Computed values

When K3Rb5S4 (Pm, No. 6) is calculated with mBEEF, the calculated energy gap is 2.9 eV.
When PtRuTi4Si4 (C2/m, No. 12) is calculated with HSE06, the compression modulus is 187 GPa.
When Cu2ZrP2 (P-3m1) (+3% uniaxial strain along [0001]) is calculated with PBEsol, the atomic volume is 15 Å³ per atom.
We ran PBEsol on CdTiN2 (R-3m) and found that its softest optical mode frequency at q = 0 (negative if unstable) is -166.2 cm-1.
We ran rev-vdW-DF2 on Ga2MgSe4 (R-3m, No. 166) and found that its C33 is 44.06 GPa, its C44 is 12.24 GPa and its Poisson's ratio (Voigt–Reuss–Hill average) is 0.269.
We ran rev-vdW-DF2 on Ga2PdLaSi (I4mm, No. 107) and found that its electronic density of states near the Fermi level (within about 0.2 eV) is 0.352 states/eV per atom.
When Al3ZnSr3Si2 (P-62m, No. 189) is calculated with PBEsol, the enthalpy of formation is -0.3 eV/atom.
We ran MACE-MPA-0 (machine-learned potential) on L12 Rh3V ([111] axis strained by +1.5%, remaining dimensions unchanged) and found that its softest optical mode frequency at q = 0 (negative if unstable) is 98.25 cm-1.
We ran BEEF-vdW on PdMg2 (I4/mcm, No. 140) (remark: doubtful) and found that its electronic density of states near the Fermi level (within about 0.2 eV) is 0.281 states/eV per atom.
We ran HSE06 on SiSn (P63mc) (-1% biaxial strain in the (0001) plane) (remark: without LO-TO splitting) and found that its top zone-centre optical mode is 364 cm-1.
When Ba3GeN (Pm-3m, No. 221) is calculated with PET-OMAD-S (machine-learned potential), the compression modulus is 34 GPa.
We ran HSE06 on ZnHfPtPd (F-43m) (remark: doubtful: it includes the strain energy of another functional's geometry) and found that its enthalpy of formation is -0.9 eV/atom.
When MoV2O8 (Cm, No. 8) is calculated with DSH, the calculated energy gap is 3.2 eV.
We ran optB88-vdW on AlFeCo2 (Fm-3m, No. 225) ([111] axis strained by +1.5%, remaining dimensions unchanged) and found that its magnetic moment per atom is 1.2 μ_B/atom. When unstrained AlFeCo2 (Fm-3m) is measured, the saturation moment per atom is 1.24 μB (bulk).
When AuPd2Zr (I4/mmm, No. 139) (at 10 gigapascals) is calculated with PBEsol, the atomic volume is 16 Å³ per atom.
We ran optB88-vdW on Co3Ir3CrV (P-6m2, No. 187) (remark: doubtful) and found that its magnetic moment per atom is 0.1 μ_B/atom.